ordered CdS0.8Se0.2 (space group R3m, #160)
functional: PBEsol+D3(BJ)
mean atomic volume: 25.0 Å³ per atom